Computed values

a-InGaZnO4 (low density, 5.24 g/cc), Ga atom (bonded to 4 O; 3.29 Å from the defect) at interstitial H (charge -1; as a hydroxyl; nearest metals Zn at 2.6 Å, In at 2.7 Å, In at 2.7 Å, Ga at 3.0 Å and Ga at 3.3 Å) by DFT-r2SCAN (remark: not checked against measurements; a learned potential made the glass; metals trap two of the electrons, and in HSE06 such forms are almost never as stable as charge +1; includes a lasting rearrangement of the glass; without the cell's charged background, about 0.2 eV higher per unit of positive charge; with the core hole its sign may differ) -> initial-state contribution to the Ga 1s binding energy shift from the average over Ga atoms in the defect-free film -0.04 eV, Ga 1s BE shift (initial state only, same atom, defective minus pristine) -0.22 eV